Simulation summary

When the reaction [C6H6N]* + Ru(tmm)(CO)3 → [C6H6N]Ru(tmm)(CO)2* + CO (Ru(tmm)(CO)3 = tricarbonyl(trimethylenemethane)ruthenium) at a full inhibitor layer of aniline (bound by aniline → C6H6N* + H*; 1.7 per nm²), less one molecule per cell, on bare amorphous HfO2 (1.19 nm² cell, gas at 10 Pa) is calculated with transition-state theory on ωB97M-V//r2SCAN+rVV10 (remark: not checked against measurements; an unconfirmed saddle; one patch of a glass that a learned potential made; the reference layer relaxed to a lower form; with estimated vibrations), the log10 of the site-normalised net rate (s⁻¹) at 150 °C, parallel reactions not considered is -6.8, the log10 of the site-normalised net rate (s⁻¹) at 250 °C, parallel reactions not considered is -5.5 and the log10 of the site-normalised net rate (s⁻¹) at 350 °C, parallel reactions not considered is -4.7.